Calculated properties

Ni8GeSi7 in Cm, +0.8% biaxial strain in the (001) plane by r2SCAN meta-GGA → longest distance from Ge to its first shell of neighbours 2.703 Å, strain normal to the (001) plane -0.782 %
Y2GeO5 in C2/c, +1.6% biaxial strain in the (001) plane by DFT (PBE) → longest distance from Ge to its first shell of neighbours 1.811 Å, strain normal to the (001) plane -1.602 %
Pt2Ge3 in Pnma, +1.6% uniaxial strain along [001] by r2SCAN meta-GGA → longest distance from Ge to its first shell of neighbours 2.637 Å, mean transverse strain -0.608 %
Ru2PtNiGe4 in Pm, +1.6% biaxial strain in the (001) plane by DFT (PBE) → longest distance from Ge to its first shell of neighbours 2.945 Å, strain normal to the (001) plane -1.544 %
Sn4Ge2HfSiO16 in Fmmm by r2SCAN meta-GGA → longest distance from Ge to its first shell of neighbours 2.019 Å
orthorhombic NiGe in Pnma, -0.75% uniaxial strain along [100] by DFT (PBE) → longest distance from Ge to its first shell of neighbours 2.522 Å, mean transverse strain 0.268 %
ZnGeCSe in I2_12_12_1, at 20 GPa by DFT (PBEsol) → longest distance from Ge to its first shell of neighbours 1.875 Å, change in volume -13.37 %
PtNi3Ge4 in Pmc2_1 by DFT-LDA → longest distance from Ge to its first shell of neighbours 2.941 Å
SnGeSSe3 in Pm, +2.4% biaxial strain in the (001) plane by PBE+D3(BJ) → longest distance from Ge to its first shell of neighbours 2.650 Å, strain normal to the (001) plane -3.607 %
HfGeW2O10 in Pmm2 by DFT (PBEsol) → longest distance from Ge to its first shell of neighbours 1.943 Å
GeSi2O6 in C222, +1% uniaxial strain along [010] by DFT (PBE) → longest distance from Ge to its first shell of neighbours 1.745 Å, mean transverse strain -0.320 %
GeC in Pm, -0.5% uniaxial strain along [100] by DFT (PBE) → longest distance from Ge to its first shell of neighbours 2.238 Å
Ge2BiSbTeSe4 in Cm, -1.2% biaxial strain in the (100) plane by DFT (PBE) → longest distance from Ge to its first shell of neighbours 3.035 Å, strain normal to the (100) plane 0.761 %
GeSi3 in P2/m, +1.6% biaxial strain in the (001) plane by DFT (PBEsol) → longest distance from Ge to its first shell of neighbours 2.450 Å, strain normal to the (001) plane -0.776 %
HfNiGe2Si2 in F222, at 3 GPa by DFT (PBE) → longest distance from Ge to its first shell of neighbours 2.834 Å, change in volume -2.462 %
Sn2GeSi3N8 in Pm, -2% biaxial strain in the (001) plane by DFT (PBEsol) → longest distance from Ge to its first shell of neighbours 1.842 Å, strain normal to the (001) plane 1.528 %
SnGeTe2 in Pm, +3% biaxial strain in the (001) plane by DFT (PBE) → longest distance from Ge to its first shell of neighbours 2.898 Å, strain normal to the (001) plane -0.322 %
Pd5PtGe3 in Amm2, -1.5% biaxial strain in the (001) plane by DFT (PBEsol) → longest distance from Ge to its first shell of neighbours 2.769 Å, strain normal to the (001) plane 2.155 %
GeSiO4 in P2_1, +1.5% uniaxial strain along [100] by r2SCAN meta-GGA → longest distance from Ge to its first shell of neighbours 1.738 Å, mean transverse strain 0.073 %
GeSiN2O in Cm by DFT (PBEsol) → longest distance from Ge to its first shell of neighbours 1.845 Å
GeSi7 in Pmm2, at 3 GPa by DFT (PBEsol) → longest distance from Ge to its first shell of neighbours 2.371 Å, change in volume -3.040 %
Si2GeSn in Cm, -1% biaxial strain in the (001) plane by DFT (PBEsol) → longest distance from Ge to its first shell of neighbours 2.642 Å, strain normal to the (001) plane 0.419 %
IrCoGeSi in P2_1, -1.5% uniaxial strain along [100] by DFT (PBE) → longest distance from Ge to its first shell of neighbours 2.997 Å, mean transverse strain 0.583 %
SiGe in Cm, +0.8% uniaxial strain along [010] by DFT (PBE) → longest distance from Ge to its first shell of neighbours 2.489 Å, mean transverse strain -0.142 %
SnGe3S4 in C2/m, -2% biaxial strain in the (001) plane by r2SCAN meta-GGA → longest distance from Ge to its first shell of neighbours 3.079 Å, strain normal to the (001) plane 1.281 %
BaZrGe2 in Pmn21, +1% uniaxial strain along [010] by DFT-LDA → longest distance from Ge to its first shell of neighbours 3.225 Å, mean transverse strain -0.300 %
SnGeO4 in Cmmm, +1.5% uniaxial strain along [100] by DFT (PBEsol) → longest distance from Ge to its first shell of neighbours 1.937 Å, mean transverse strain -0.253 %
PdNi3Ge2Si2 in Pm, +1% biaxial strain in the (001) plane by DFT (PBE) → longest distance from Ge to its first shell of neighbours 2.798 Å, strain normal to the (001) plane -1.203 %
Ni5Ge3 in C2/c, at 20 GPa by DFT (PBEsol) → longest distance from Ge to its first shell of neighbours 2.626 Å, change in volume -8.482 %
Sn2SiGeO8 in P1, -0.8% biaxial strain in the (010) plane by DFT (PBEsol) → longest distance from Ge to its first shell of neighbours 1.752 Å, strain normal to the (010) plane 0.633 %
Si8C7Ge in Pm, +2.4% uniaxial strain along [001] by r2SCAN meta-GGA → longest distance from Ge to its first shell of neighbours 2.259 Å, mean transverse strain -0.390 %
B12GeC2 in Cm, +2.4% uniaxial strain along [001] by DFT (PBEsol) → longest distance from Ge to its first shell of neighbours 2.129 Å, mean transverse strain -0.538 %